| Crystal | Space group | System | Method | Remark | Theoretical E_gap [eV] |
|---|---|---|---|---|---|
| SrMoxCr1−xO4 (x = 0.25) | I41/a | random solid solution | HSE06 hybrid DFT | - | 3.97 |
| LuVxCo1−xO3 (x = 0.5) | Pnma | random solid solution | HSE06 hybrid DFT | - | 2.00 |
| Y1.958Sb0.042O3 | Ia-3 | random alloy | HSE06 hybrid DFT | The cell didn't keep the structure that is given, since the atoms of one kind of site moved 0.13 Å together, so its values are those of a distorted form | 3.97 |
| Sr2Ti2O5 | P4/mmm | - | r2SCAN+U | - | 0.00 |
| ZnxPb1−xS (x = 0.622) | F-43m | random solid solution | HSE06 hybrid DFT | The cell didn't keep the structure that is given, since its atoms moved up to 1.4 Å from their sites and it was strained by 6%, so its values are those of a distorted form | 1.66 |
| PbxRh1−xSe (x = 0.867) | Fm-3m | random solid solution | HSE06 hybrid DFT | The cell didn't keep the structure that is given, since its atoms moved up to 1.2 Å from their sites, so its values are those of a distorted form | 0.56 |
| ordered CdTe0.25Se0.75 | P-43m | - | r2SCAN+rVV10 | - | 0.93 |
| GexMg1−xSe (x = 0.938) | Pnma | random solid solution | HSE06 hybrid DFT | - | 1.46 |